| Formula | Space group | System | Functional | Result | lab value |
|---|---|---|---|---|---|
| orthorhombic Sc5As4Se | Immm, No. 71 | - | r2SCAN meta-GGA | cell length a 3.876 Å; lattice parameter b 5.473 Å; c-axis length 19.39 Å; density 4.873 g cm⁻³; mean nearest-neighbour distance 2.711 Å | - |
| SrCuInS3 | Cmcm | -0.5% uniaxial strain along [001] | r2SCAN meta-GGA | cell length a 3.889 Å; lattice parameter b 12.76 Å; c-axis length 10.06 Å; density 4.817 g cm⁻³; mean nearest-neighbour distance 2.496 Å; minimum first-shell distance around Cu 2.327 Å | - |
| monoclinic Au3AlO6 | C2/m, No. 12 | -0.5% uniaxial strain parallel to [010] | HSE06 hybrid DFT | cell length a 9.120 Å; lattice parameter b 6.070 Å; c-axis length 4.418 Å; density 9.694 g cm⁻³; mean nearest-neighbour distance 1.926 Å; minimum first-shell distance around Al 1.883 Å | - |
| tetragonal S | P4_2/mnm, No. 136 | at 4 GPa | r²SCAN+D3(BJ) | cell length a 5.187 Å; c-axis length 2.951 Å; density 2.682 g cm⁻³; mean nearest-neighbour distance 1.874 Å; average distance from the S site to the atoms in its nearest-neighbour shell 1.874 Å | S (Fddd) at ambient pressure: density 2 g/cm³ (293 K, crystalline) |
| Heusler NbCo2Al | Fm-3m | at 4 GPa | DFT (PBEsol) | cell length a 5.854 Å; density 7.870 g cm⁻³; mean nearest-neighbour distance 2.535 Å; minimum first-shell distance around Co 2.535 Å; distance from cobalt to the furthest atom in its first coordination sphere 2.535 Å; ΔV/V -1.815 % | NbCo2Al (Fm-3m) at ambient pressure: a = 5.935 Å (298 K) |
| orthorhombic In5Ag | Cmmm, No. 65 | - | r2SCAN meta-GGA | cell length a 4.548 Å; lattice parameter b 14.06 Å; c-axis length 4.561 Å; density 7.763 g cm⁻³; mean nearest-neighbour distance 3.197 Å; minimum first-shell distance around Ag 3.192 Å | - |
| monoclinic Al3In3As4P2 | Cm, No. 8 | - | r2SCAN meta-GGA | cell length a 15.26 Å; lattice parameter b 4.104 Å; c-axis length 9.807 Å; density 4.424 g cm⁻³; mean nearest-neighbour distance 2.460 Å; conventional-cell β 105.9 deg | - |
| monoclinic GaIn5N2As4 | Cm, No. 8 | - | r2SCAN meta-GGA | cell length a 20.87 Å; lattice parameter b 3.966 Å; c-axis length 7.015 Å; density 5.895 g cm⁻³; mean nearest-neighbour distance 2.329 Å; conventional-cell β 109.5 deg | - |
| tetragonal Ni2YbAs2 | I4/mmm, No. 139 | - | r2SCAN meta-GGA | cell length a 4.005 Å; density 9.204 g cm⁻³; mean nearest-neighbour distance 2.487 Å; minimum first-shell distance around Ni 2.332 Å; distance from nickel to the furthest atom in its first coordination sphere 2.332 Å | - |
| cubic InMn4Zr | F-43m, No. 216 | moments at tetrahedral angles | DFT (PBEsol) | cell length a 6.875 Å; density 8.702 g cm⁻³; mean nearest-neighbour distance 2.557 Å | - |
| Sc4SnSe3 | Cmmm | - | r2SCAN meta-GGA | cell length a 7.924 Å; lattice parameter b 11.17 Å; c-axis length 3.923 Å; density 5.120 g cm⁻³; mean nearest-neighbour distance 2.773 Å; minimum first-shell distance around Sc 2.749 Å | - |
| trigonal Al4Cu5Pt | P3m1, No. 156 | under biaxial strain of -3.6% in the (0001) plane | r2SCAN meta-GGA | cell length a 2.614 Å; c-axis length 21.78 Å; density 7.998 g cm⁻³; mean nearest-neighbour distance 2.564 Å; minimum first-shell distance around Al 2.537 Å; distance from aluminum to the furthest atom in its first coordination sphere 2.897 Å | - |